crystal & case & method & remark & decadic logarithm of the unimolecular rate constant (s⁻¹) for reaction of the adsorbed complex at 300 °C & decadic logarithm of the unimolecular rate constant (s⁻¹) for reaction of the adsorbed complex at 400 °C \\
\hline
a-SiO2 at a surface coverage of 4.1 OH/nm² & reaction (O)2SiHCl* + H2O → (O)2SiH(OH)* + HCl (co-reactant's ligand exchange; following O-H* + SiHCl3 → O-SiHCl2* + HCl and then O-H* + O-SiHCl2* → (O)2SiHCl* + HCl; the grafted Si is bonded to two O of the surface), simulation box cross-sectional area: 1.45 nm2 & transition-state theory on RPBE//r2SCAN+rVV10 & r2SCAN+rVV10 missed its lab check on barriers; one patch of a glass that a learned potential made; the saddle may be that of another motion & 1.2 & 2.5 \\